First-principles data

## gas-phase protonolysis TS for ReCl₅ + CH₃CH(CH₃)OH → Re(CH₃CH(CH₃)O)Cl₄ + HCl, via the spin-triplet route
ωB97X-D3(BJ) results
r_Re–Cl (breaking bond): 2.55 Å
Re–Cl Mayer BO (bond being broken): 0.51
r_H–O (breaking bond): 1.39 Å
H–O Mayer BO (bond being broken): 0.24
distance between the Re and O atoms of the bond being made: 1.93 Å
Mayer bond order between the bond-forming Re and O atoms: 0.87